DFT results

According to PBEsol, TiW2Mn [P4/nmm] has a V/N of 14 Å3/atom. According to PBEsol, monoclinic intermetallic Rh7In3 [C2/m] has an elastic Debye temperature θ_D of 339.7 K. At the TM level, La4HfZrRu2As4O4 [I-42m] shows a V/N of 19 Å3/atom. At the PET-OMat-S (machine-learned potential) level, orthorhombic intermetallic YFeAl4 [Pmma] shows a V/N of 17 Å3/atom. At the LDA level, the (11-20) surface of Hf2AsP [P63/mmc] (7.4 Å film) shows a WF of 4.3 eV. According to HSE06, the (100) surface of Ag2GeSSe2 [Cmc21] (12.1 Å film) has a γ_surf of 0.1 J m-2. According to HSE06, the (100) facet of monoclinic hafnium tungsten sulfide HfWS4 [P2_1] (d_slab = 11.3 Å) has an electron affinity χ of 5.1 eV. According to r²SCAN, a neutral Pt vacancy defect (next to 4 Mg and 8 Pt) in tetragonal intermetallic MgPt6Bi [P4/mmm] (32 atoms per supercell) has an average outward displacement of the defect's nearest neighbors of -0.049 Å and a largest host-atom relaxation distance of 0.101 Å. According to HSE06, monoclinic intermetallic CuIn2Sn2 [C2/c] has a density of states N(E) averaged over approximately E_F ± 0.4 eV of 0.367 states/eV per atom. According to HISS+SOC, the (100) facet of monoclinic AuAsO3 [C2/m] (d_slab = 4.8 Å) (remark: doubtful: it includes the strain energy of another functional's geometry) has a γ_surf of 0.3 J m-2. According to r²SCAN+SOC, the (101) facet of tetragonal intermetallic MgNb2Ir3 [P4/mmm] (d_slab = 11.3 Å) has a WF of 4.2 eV. At the HSE06 level, the (11-20) facet of rhombohedral intermetallic Ba2Pd6GaAl [R-3] (d_slab = 6.6 Å) (remark: doubtful: it includes the strain energy of another functional's geometry) shows a γ_surf of 1.0 J m-2. At the r²SCAN level, orthorhombic titanium molybdenum silicide Ti3MoSi4 [Cmc2_1] shows a formation enthalpy of -0.7 eV atom⁻¹. At the PBEsol level, hexagonal intermetallic LaZrNi4Ga2 [P-6m2] shows a bulk modulus B of 118 GPa. At the SG4 level, tetragonal intermetallic WPd8 [I4/mmm] shows a density of states N(E) averaged over approximately E_F ± 0.2 eV of 0.817 states/eV per atom. According to HISS, Pt on the Li site in orthorhombic Cs2LiPO4 [Cmc2_1] (sublattice concentration 1/4) (remark: doubtful) has a calculated maximum gap around the Fermi energy of 3.284 eV.